First-principles data

Si$_{0.5}$Ge$_{0.5}$(100) surface with OH bound to the Si atom and H to the Ge atom of each dimer, on alternating sides of the row, N atom (in C11H24N3Zr; bonded to H, 2 C and Zr) of reacted ZrCp(NMe2)3 (turned into C11H24N3Zr (with H from the slab, on O)), surface coverage 0.82 nm⁻²; r2SCAN+rVV10 (remark: one random arrangement of the alloy; other products may be lower); internuclear distance of the nitrogen-hydrogen bond: 1.02 Å; internuclear distance of the nitrogen-carbon bond: 1.47 Å; internuclear distance of the nitrogen-zirconium bond: 2.43 Å; height along the surface normal, measured from the adsorbate-free slab's topmost heavy atom: 1.9 Å